Nb solute atom at a CSL interface of Cu(111) and Ru(0001), solute coverage 1 atom per 0.72 nm², 13:12 coincidence cell, 16.1° rotation, Ru strained -2.7% and -2.7%; PBEsol (remark: the same calculation in r2SCAN missed its lab check; an idealized interface, with no sites tried inside the Ru; the conductor would break within itself first); Rice-Wang embrittlement energy per solute atom, signed negative for embrittlers and positive for cohesion enhancers, solute ending up on the Ru fracture surface: 0.55 eV
boron at the commensurate interface between Cu(111) and the Ta-terminated (0001) surface of trigonal Ta2N, one solute atom per 0.72 nm², with Ta2N strained -1.2% and -1.2% to fit a 13:9 surface-cell match at 13.9° rotation; RPBE (remark: the same calculation in r2SCAN missed its lab check; an idealized interface, with no sites tried inside the Ta2N; the conductor would break within itself first); Rice-Wang ΔW_sep per solute, solute retained on the cleaved Ta2N surface (< 0 embrittling): -0.07 eV
Co substituting for Si at the (112)[1-10] symmetric tilt grain boundary in C11b WSi2, one solute atom per 0.82 nm²; r²SCAN (remark: not checked against measurements); ΔW_sep per solute atom (Rice-Wang), as-cleaved solute site, negative for embrittlement: 0.64 eV; Δ(2γ_int), solute left at its as-cleaved site: 0.13 J m-2; solute segregation energy to the free surface of WSi2, substitutional bulk reference, no migration to another surface site after cleavage (negative favours segregation): -0.39 eV
Mo at the Σ3 symmetric tilt boundary with (112) boundary plane and [1-10] tilt axis in fcc Ir, Γ = 1/0.72 atoms/nm²; r²SCAN (remark: only its sign was checked against measurements); Rice-Wang strengthening energy per solute atom (positive = strengthening, negative = embrittling), solute in its most stable site on either fracture surface: -0.26 eV; segregation-induced change in ideal work of fracture per unit area, solute at its most stable site on either fracture surface: -0.06 J m-2
B substituting for Si at the coincidence interface of tetragonal MoSi2(110) with TiN(001), one solute atom per 1.06 nm², matched at 6:12 surface cells, rotated by 1.7°, TiN strained by 2.7% and -3.8%; r²SCAN (remark: this method missed its lab check; an idealized interface, with no sites tried inside the TiN); Rice-Wang ΔW_sep per solute, solute retained on the cleaved TiN surface (< 0 embrittling): 2.10 eV; change in work of separation per unit area, solute on the TiN fracture surface: 0.32 J m-2
Ti substituting for Al at the coincidence interface of NiAl(110) with Ta-terminated WC-type TaN(0001), one solute atom per 1.51 nm², matched at 13:20 surface cells, rotated by 16.1°, TaN strained by 1.5% and -0.6%; r²SCAN (remark: this method missed its lab check; an idealized interface, with no sites tried inside the TaN; the host has moments that may be an artifact; the conductor would break within itself first); Rice-Wang ΔW_sep per solute, solute retained on the cleaved NiAl surface (< 0 embrittling): -0.06 eV; change in work of separation per unit area, solute on the NiAl fracture surface: -0.01 J m-2
Sn at the coincidence boundary between Mo (110) and hexagonal wurtzite AlN (000-1) terminated by N, one solute atom per 0.84 nm², with AlN strained 1.4% and -0.6% to fit a 6:5 surface-cell match at 19.5° rotation; PBEsol (remark: the same calculation in r2SCAN missed its lab check; an idealized interface, with no sites tried inside the AlN; includes a transfer of charge that parted faces wouldn't have); Rice-Wang ΔW_sep per solute, solute retained on the cleaved AlN surface (< 0 embrittling): -3.89 eV
W occupying Al sites at the coincidence-lattice interface of Al3Sc(111) against N-terminated TiN(111), one solute atom per 0.87 nm², with TiN strained -3.4% and -3.4% to fit a 1:4 surface-cell match at 0° rotation; r²SCAN (remark: this method missed its lab check; an idealized interface, with no sites tried inside the TiN; a lower, rearranged form isn't counted; the conductor would break within itself first); Rice-Wang ΔW_sep per solute, solute retained on the cleaved Al3Sc surface (< 0 embrittling): 0.24 eV; change in work of separation per unit area, solute on the Al3Sc fracture surface: 0.04 J m-2